{"formula": "Al7P4As3", "sg": "R3m", "xc": "EV93", "hole effective mass (harmonic mean over directions) [mₑ]": 0.350}
{"formula": "cubic Rh3Ir", "sg": "Pm-3m, cubic", "case": "+1.5% uniaxial strain along [001]", "xc": "GAM", "lowest optical phonon frequency at Γ (imaginary shown as negative) [cm^-1]": 163.3}
{"formula": "tetragonal ordered CdS0.5Se0.5", "sg": "I4_1/amd, tetragonal", "case": "-1.5% biaxial strain in the (001) plane", "xc": "PBEsol", "lowest optical phonon frequency at Γ (imaginary shown as negative) [cm^-1]": 50.00}
{"formula": "tetragonal TiRh2Ge2", "sg": "I4/mmm, tetragonal", "xc": "TM", "remark": "doubtful: it includes the strain energy of another functional's geometry", "ΔH_f [eV/atom]": -0.50}
{"formula": "tetragonal YNiHgSn2", "sg": "I-4m2, tetragonal", "xc": "HISS", "lowest optical phonon frequency at Γ (imaginary shown as negative) [cm^-1]": -40.68}
{"formula": "HfTe", "sg": "Pnma", "xc": "PBEsol+SOC", "DOS within ~0.4 eV of E_F [states/eV per atom]": 0.399}
{"formula": "trigonal Y3PdHg2", "sg": "P-3m1, trigonal", "xc": "PBEsol", "DOS within ~0.2 eV of E_F [states/eV per atom]": 0.592, "Voigt–Reuss–Hill shear modulus [GPa]": 31.21, "VRH Young's modulus [GPa]": 83.13, "elastic stiffness constant C11 [GPa]": 126.9, "elastic stiffness constant C12 [GPa]": 64.56, "elastic stiffness constant C13 [GPa]": 55.22}
{"formula": "triclinic ordered ScAl0.75In0.25O3", "sg": "P-1, triclinic", "xc": "r2SCAN", "conduction-band effective mass [mₑ]": 3.25}
{"formula": "Hf2Ge", "sg": "I4/mcm", "xc": "LDA", "DOS within ~0.2 eV of E_F [states/eV per atom]": 0.399}
{"formula": "monoclinic TaNbV3", "sg": "Cm, monoclinic", "xc": "MS0", "DOS within ~0.2 eV of E_F [states/eV per atom]": 1.446}
{"formula": "cubic PtIn2", "sg": "Fm-3m, cubic", "case": "+1.2% biaxial strain in the (111) plane", "xc": "PBEsol", "DOS within ~0.2 eV of E_F [states/eV per atom]": 0.381, "Fermi velocity averaged over the Fermi surface [10⁵ m/s]": 11.27, "elastic strain energy [meV per atom]": 2.431, "mean in-plane stress σ_∥ (positive = tensile) [GPa]": 1.527}
{"formula": "tetragonal AgCu2Al", "sg": "I4/mmm, tetragonal", "xc": "MACE-MPA-0 (machine-learned potential)", "ΔH_f [eV/atom]": -0.08}
{"formula": "cubic Zn6TiO8", "sg": "Fm-3m, cubic", "case": "+1.5% uniaxial strain along [111], other dimensions held", "xc": "rigid-ion Morse (force field)", "elastic strain energy [meV per atom]": 2.021, "axial stress under uniaxial loading (tensile positive) [GPa]": 4.293}
{"formula": "Cu3Sc3SiSe8", "sg": "P-4", "case": "-2.4% biaxial strain in the (001) plane", "xc": "r2SCAN", "lowest optical phonon frequency at Γ (imaginary shown as negative) [cm^-1]": 33.45}
{"formula": "rhombohedral ZnSnAs2", "sg": "R3m, rhombohedral", "observed": "ZnSnAs2 (chalcopyrite, I-42d): band gap 0.73 eV (300 K)", "xc": "r2SCAN+rVV10", "theoretical energy gap [eV]": 0.00}
{"formula": "LaGaF6", "sg": "R-3", "xc": "r2SCAN", "remark": "doubtful", "hole effective mass (harmonic mean over directions) [mₑ]": 5.819}
{"formula": "triclinic BaBO3", "sg": "P1, triclinic", "xc": "LDA", "cell volume per atom [Å³/atom]": 14.7}
{"formula": "rhombohedral LaAlO3", "sg": "R-3c", "case": "-4.5% biaxial strain in the (0001) plane", "observed": "unstrained LaAlO3 (R-3c): static permittivity 23.4 (single crystal, microwave)", "xc": "PBEsol", "static ε_r": 25.7}
{"formula": "rhombohedral WGa2", "sg": "R-3m, rhombohedral", "xc": "optB88-vdW", "DOS within ~0.2 eV of E_F [states/eV per atom]": 0.645}
{"formula": "cubic ScTiMo4", "sg": "F-43m, cubic", "case": "on the lattice of ScHfMo4", "xc": "HSE06", "theoretical energy gap [eV]": 0.00}
{"formula": "orthorhombic Ta4ZnPd5", "sg": "Cmmm, orthorhombic", "xc": "r2SCAN", "remark": "without LO-TO splitting", "highest phonon wavenumber at q = 0 (without LO–TO splitting) [cm^-1]": 212}
{"formula": "tetragonal Zn2PtAg", "sg": "P4/mmm, tetragonal", "xc": "PBEsol", "cell volume per atom [Å³/atom]": 14.5}
{"formula": "NiAs-type ScTe", "sg": "P63/mmc", "xc": "PET-OMAD-S (machine-learned potential)", "cell volume per atom [Å³/atom]": 24.5}
{"formula": "monoclinic Al2SSe2", "sg": "C2/m, monoclinic", "xc": "r2SCAN+D3(BJ)", "hole effective mass (harmonic mean over directions) [mₑ]": 1.020, "energy relative to the Imm2 phase [meV per atom]": 39.69}
{"formula": "Ga2B2As2PSb", "sg": "P2", "xc": "TPSSh", "theoretical energy gap [eV]": 0.43}
{"formula": "tetragonal Cs2GeCl5I", "sg": "I4mm, tetragonal", "xc": "HISS", "theoretical E_g (direct) [eV]": 2.584}
{"formula": "tetragonal CaRhNiPb2", "sg": "I-4m2, tetragonal", "xc": "SevenNet-l3i5 (machine-learned potential)", "remark": "doubtful: it relaxed to a cell whose proportions differ from the given one's by over 8%", "lowest optical phonon frequency at Γ (imaginary shown as negative) [cm^-1]": -37.44}
{"formula": "wurtzite CdSe", "case": "-0.8% biaxial strain in the (11-20) plane", "xc": "r2SCAN", "ε_zz (z normal to the (11-20) plane) [%]": 0.921}
{"formula": "tetragonal MgRu2Ge2", "sg": "I4/mmm, tetragonal", "xc": "PBEsol", "DOS within ~0.2 eV of E_F [states/eV per atom]": 0.254, "Voigt–Reuss–Hill shear modulus [GPa]": 34.42, "VRH Young's modulus [GPa]": 95.46, "elastic stiffness constant C11 [GPa]": 182.7, "elastic stiffness constant C12 [GPa]": 130.0, "elastic stiffness constant C13 [GPa]": 107.7}
{"formula": "trigonal AlSiP", "sg": "P3m1, trigonal", "xc": "SCAN+rVV10", "ΔH_f [eV/atom]": -0.44}
{"formula": "monoclinic RbScZnBr4Cl2", "sg": "C2, monoclinic", "xc": "PBEsol", "ΔH_f [eV/atom]": -1.66}
{"formula": "monoclinic Al2S2Se", "sg": "C2/m, monoclinic", "xc": "r2SCAN+D3(BJ)", "cell volume per atom [Å³/atom]": 21.1}